Compound  Symmetry  Case  lab value  Method  Result
CaZrO3 (calcium zirconium trioxide)  -  (010) film, thickness ≈ 10 Å, indices referred to the ordered cell  -  HISS  calculated smallest direct gap 3.309 eV
SnSrS3(11-20) surface  R-3  t_film = 13.6 Å  -  HSE06  calculated smallest direct gap 2.321 eV
Li2Ba2SbBi(11-20) surface  P-6m2  t_film = 12.3 Å  -  r2SCAN  calculated smallest direct gap 0.839 eV
Sn3Zr2Se10  C2/m  sheet, 2L  -  LDA  calculated smallest direct gap 0.717 eV
HgP2  P43212  (001) surface, 9.8 Å film  -  HSE06  calculated smallest direct gap 2.022 eV
Zn2SeTe(010) surface  Cm  t_film = 4.1 Å  bulk ZnSe0.5Te0.5 (alloy, F-43m): band gap = 2.12 eV  HSE06  calculated smallest direct gap 3.316 eV
ScPS4 (scandium thiophosphate)  P-1  sheet, 1 layer thick  -  HISS  calculated smallest direct gap 3.664 eV; reciprocal of the direction-averaged inverse hole effective mass 1.456 m₀
AlCsSe2  C2/c  -  -  HSEsol  calculated smallest direct gap 3.623 eV; reciprocal of the direction-averaged inverse hole effective mass 1.469 m₀
CoCaLiH6  F-43m  -  -  r2SCAN  calculated smallest direct gap 2.517 eV
PdTeO3  P21/m  sheet, 1 layer  -  HSE06  calculated smallest direct gap 3.110 eV; reciprocal of the direction-averaged inverse hole effective mass 1.551 m₀
AlGa3PSb3  -  (11-20) film, film thickness ~8 Å, plane indexed on the ordered lattice, As replacing the outermost Sb atoms  -  HISS  calculated smallest direct gap 2.100 eV
AgLaBaS3(010) surface  P21/m  t_film = 4.2 Å  -  vdW-DF2  calculated smallest direct gap 1.914 eV